DFT results

Co4CuNi4Ru5 in Pm by PBEsol => mass density 10.53 g/cm3, average nearest-neighbor distance 2.484 Å, length of lattice vector a 4.435 Å, cell length b 2.573 Å, lattice parameter c 14.44 Å, β angle of the conventional unit cell 95.92 deg